Simulation summary

According to r2SCAN+D3(BJ), P substituting for Te (site 8 of 8) in TiHf2NbTe8 (P1) (1 in 16) has an average DOS within approximately ±0.4 eV of the Fermi level of 0.373 states/eV per atom.

According to DFT-PBEsol, CsRb<sub>3</sub>Br<sub>4</sub>F<sub>4</sub> (No. 38) has an electron effective mass of 1.07 m_e.

According to MACE-MPA-0 (machine-learned potential), TaMoRuCo4Rh (Amm2) has a bulk modulus of 236 GPa.

According to DFT-PBEsol, MnRh<sub>3</sub>Pt (No. 11) (remark: not the ground state) has a calculated bandgap of 0.00 eV.

According to PET-OMat-S (machine-learned potential), Ca<sub>2</sub>MnV<sub>2</sub>O<sub>8</sub> (No. 12) has a bulk modulus of 122 GPa.

According to PET-OMat-S (machine-learned potential), the neutral Al vacancy (V<sub>Al</sub>) in LaCuAlSi<sub>2</sub> (No. 119) (supercell size: 25 atoms, reference: pure elements) has an energy of formation of 0.28 eV.

According to DFT-r2SCAN, Ge at the Bi position (Ge<sub>Bi</sub>) in YBiO<sub>3</sub> (No. 15) (1/8 substitution) has a net spin magnetic moment per cell of 1 μ_B and a maximum spin magnetic moment on a single atom of 0.147 μ_B.

According to AM05, Pd2AsTe (P21/c) (remark: doubtful: it includes the strain energy of another functional's geometry) has an E<sub>f</sub> of -0.29 eV atom⁻¹.

At the r2SCAN+D4 level, the (100) surface of SrCuSF (P4/nmm) (9.7 Å film) shows a surface energy of 0.82 J/m^2.

At the DFT-r2SCAN level, Sn at the As position (Sn<sub>As</sub>) in Sc<sub>4</sub>GeAsTe<sub>2</sub> (No. 10) (1/4 substitution) shows an a of 6.975 Å, a unit-cell edge length b of 4.023 Å, a c lattice constant of 7.092 Å, an average distance from the dopant site to its 6 nearest neighbors of 2.842 Å and a change in average atomic volume of 1.595 %.

At the DFT-HSE06 level, a (001) slab of Ni<sub>8</sub>SnAs<sub>2</sub> (No. 2) (12.0 Å thick) shows a work function Φ of 4.93 eV.

According to DFT-r2SCAN, Sn at the Ga position (Sn<sub>Ga</sub>) (site 1 of 3) in InGa<sub>5</sub>P<sub>4</sub>As<sub>2</sub> (No. 21) (1/10 substitution) has a calculated largest energy gap near the Fermi level of 0.988 eV and a calculated energy of the lowest unoccupied state relative to the highest occupied state of 0.000 eV.

According to DFT-r2SCAN, the (100) surface of LaCoGeN (P4/nmm) (3.8 Å film) has an average DOS within approximately ±0.2 eV of the Fermi level of 0.336 states/eV per atom, a spin polarization P close to the Fermi level of -0.05 % and a maximum spin magnetic moment on a single atom of 1.401 μ_B.

According to BEEF-vdW, Mg4SnSb (P4/mmm) (remark: doubtful: it includes the strain energy of another functional's geometry) has an E<sub>f</sub> of -0.14 eV atom⁻¹.

According to HISS, the (110) surface of IrPdCuGa (F-43m) (10.6 Å film) has an average DOS within approximately ±0.2 eV of the Fermi level of 0.298 states/eV per atom.

At the N12 level, As substituting for S in CuAu-ordered CuInS2 (P-4m2) (1 in 16) shows a ΔE<sub>sub</sub> of 1.44 eV.